Q: What does transition-state theory on ωB97M-V//r2SCAN+rVV10 give for the reaction O-H* + HfCp(NMe2)3 → O-Hf(C5H5)(NMe2)2* + HNMe2 (HfCp(NMe2)3 = (cyclopentadienyl)tris(dimethylamido)hafnium) at a full inhibitor layer of pivalic acid (bound by tBuCOOH + OH* → C5H9O2* + H2O; 2.8 per nm²), less one molecule per cell, on amorphous SiO2 with 4.1 OH per nm² (1.45 nm² cell, gas at 10 Pa) (remark: not checked against measurements; an unconfirmed saddle; one patch of a glass that a learned potential made; the separated products may be too high; the slab has a lower form; with estimated vibrations)?
A: The log10 of the net rate per site in s⁻¹ at 150 °C, ignoring competing reactions is -0.8, the log10 of the net rate per site in s⁻¹ at 250 °C, ignoring competing reactions is -1.6 and the log10 of the net rate per site in s⁻¹ at 350 °C, ignoring competing reactions is -2.1.